Simulation summary

[r2SCAN+rVV10] H:Si₀.₅Ge₀.₅(100)-(2×1) with both atoms of every dimer singly H-terminated, Ga atom (in Cl3Ga; bonded to 3 Cl, and to Ge of the surface) of reacted GaCl3 (inserted into a surface Ge-Si bond), coverage 0.82 × 10¹⁴ cm⁻² (remark: one random arrangement of the alloy; other products may be lower): minimum Ga–Cl bond length = 2.15 Å, max. Ga-Cl bond distance = 2.57 Å, d(Ga–Ge_surf) = 2.40 Å, z coordinate relative to the highest non-hydrogen atom of the slab without adsorbate = 2.3 Å